(001)-oriented PbSbTeSeI surface (#62) by r2SCAN+rVV10 -> surface energy γ 0.31 J m⁻²
Cs13NaMgGe16 (#14) by r2SCAN meta-GGA -> bulk elastic modulus 13 GPa
(001)-oriented Fe5Al6 surface (#71) by r2SCAN meta-GGA -> surface energy γ 1.85 J m⁻²
Na11La3H8O6 (#65), site: La1 by an estimate of Ce³⁺'s light (r2SCAN+U ΔSCF and a learned potential's force constants) -> predicted Stokes shift ΔS of the Ce³⁺ activator 0.27 eV, est. emission FWHM per band (Ce³⁺ doublet, 300 K) 253 meV
ZnNiF6 (#148) by DD-RSH-CAM with spin-orbit coupling -> calculated smallest vertical gap relative to the band gap Eg, both from DD-RSH-CAM 0.09 eV
Ba3AlO4F (I4/mcm) by r2SCAN+rVV10 -> heat of formation -3.35 eV atom⁻¹
La2NiO4 (P42/ncm) by r2SCAN+U -> heat of formation -3.04 eV atom⁻¹
Y14H3O14F11 (R3) by r2SCAN meta-GGA -> volumetric mass density 5.09 g/cc, E_compound − E_competing phases 7 meV/atom, crystal binding energy relative to isolated atoms 6.54 eV atom⁻¹
SrO (#194) by r2SCAN meta-GGA -> conduction-band effective mass 0.62 mₑ [experiment: SrO (Fm-3m): electron mass = 0.77 m_e (polaron, Hall mobility)]
LiCd2Al5Te10 (#82) by r2SCAN+rVV10 -> calculated VBM–CBM gap 2.24 eV
SrCuBeGaSe4 (#144), As_{Se} by the study of a defect (r2SCAN, against HSE06's band edges) -> defect formation energy for a midgap Fermi level, minimized over the allowed atomic chemical potentials 0.82 eV
TiNiGe (#62) by r2SCAN meta-GGA -> volumetric mass density 7.23 g/cc, E_compound − E_competing phases 48 meV/atom, crystal binding energy relative to isolated atoms 5.11 eV atom⁻¹, density of states at the Fermi level 0.12 per eV per atom [experiment: density = 7.11 g/cm³ (NiTiSi type, 293 K, X-ray density, X-ray diffraction)]
Fe4Ni15Ge (Cm) by r2SCAN meta-GGA -> net magnetization 1.12 Bohr magnetons per atom
KBaHgSeSF (Pmmn) by r2SCAN+rVV10 -> bulk elastic modulus 43 GPa
Li2TaAl (#99) by r2SCAN meta-GGA -> V/N 16.6 Å^3/atom
B3Se2S (#12) by HSE06 hybrid DFT -> V/N 18.3 Å^3/atom